Computed values

NaV3O8 in P21/m, Hf substituting for V (5-fold site), 8.33% Hf by PBEsol → calculated largest gap near E$_F$ 1.465 eV, calculated HOMO-LUMO gap 0.000 eV
ordered InP$_{0.8}$As$_{0.2}$ in R3m, rhombohedral by LDA (remark: doubtful: it includes the strain energy of another functional's geometry) → ΔE$_f$ -0.20 eV/atom
ordered Ga$_{0.5}$Al$_{0.5}$P in Pmc2$_1$, orthorhombic, (110) surface plane, slab thickness = 10.0 Å by r2SCAN → E$_{vac}$ − E$_{CBM}$ 3.80 eV
rock-salt PbSe in Fm-3m, (110) surface, 8.7 Å film by PBE (remark: doubtful: it includes the strain energy of another functional's geometry) → surface formation energy 0.27 J m-2
CrAs in Pnma by LDA → DOS within ~0.4 eV of E$_F$ 0.585 states/eV per atom, spin polarization near the Fermi level 8.80 %, maximum site-projected spin moment 2.723 μ_B [expt.: ordered moment 1.7 μB (MnP type, for Cr, double helical order)]
Sr$_4$AlTaO$_8$ in C2/m, monoclinic by PBE → cell parameter a 13.26 angstrom, unit-cell edge length b 3.949 angstrom, lattice constant c 7.834 angstrom, β angle of the conventional unit cell 107.2 °
TiPt$_3$Si$_4$ in Pm, monoclinic, Va$_{\mathrm{Pt}}$[0] (site 1 of 3), periodic cell with 32 atoms by rev-vdW-DF2 → DOS within ~0.4 eV of E$_F$ 0.479 states/eV per atom
AuSn$_4$, thin film exposing the (001) face, approximately 10 Å thick, with Sb on the outermost Sn sites by PBE → DOS within ~0.2 eV of E$_F$ 0.366 states/eV per atom
Cu3Sn in P63/mmc by PBE → ΔE$_f$ 0.01 eV/atom [expt.: Cu3Sn (ε): formation enthalpy -33 kJ/mol, or -0.085 eV/atom (298 K)]
antifluorite Mg$_2$Sn in Fm$\bar{3}$m, cubic, Sn$_{\mathrm{Mg}}$[0], supercell size: 24 atoms, chemical potential limit: Sn-rich by PBE (remark: doubtful) → defect formation enthalpy ΔH$_f$ 0.59 eV
CoNiAl2 in P21, (001) surface, 13.7 Å film by EAM (force field) → surface formation energy 2.63 J m-2
NiSi, (001) film, about 11 Å thick, with Al for the outermost Si by PBE → vacuum work function 3.96 eV